Calculated properties

Task: estimate the HISS result for In₂BiS (P4/mmm, No. 123).
Answer: lowest optical phonon at the zone centre (negative if imaginary) -106.0 cm⁻¹

Task: estimate the r²SCAN result for Sr₂FeMoO₆ (SFMO) (I4/m, No. 87).
Answer: energy of formation -2.6 eV/atom

Q: What does r²SCAN+SOC give for YPo (P6₃/mmc, No. 194) (remark: doubtful)?
A: The mean Fermi velocity is 3.927 10⁵ m/s.

Task: estimate the r²SCAN result for Sr₂YScPd₄Zn₄ (C2/m, No. 12) (remark: doubtful: the result may have an error that comes from the set-up or the analysis).
Answer: mean distance from the Pd site to its first shell of neighbours 2.695 Å

Task: estimate the PBEsol+DMFT result for Nb₃Ga₄ (Immm, No. 71).
Answer: largest lasting moment of a d shell in the paramagnet 0.157 μB, largest instantaneous moment of a d shell 1.760 μB and mass enhancement of the quasiparticles 1.124

Task: estimate the SevenNet-l3i5 (machine-learned potential) result for UPO (P4/nmm, No. 129) (remark: without LO-TO splitting).
Answer: top optical phonon 335 cm-1

Q: What does GAM give for RbAg₂TlSe₂ (P3̄m1, No. 164)?
A: The bulk modulus is 23 GPa.

Task: estimate the PBEsol+DMFT result for MgMnRu4Ga2 (P4/mmm) (P4/mmm order with 67% unlike pairs).
Answer: largest lasting moment of a d shell in the paramagnet 2.783 μB and largest instantaneous moment of a d shell 3.125 μB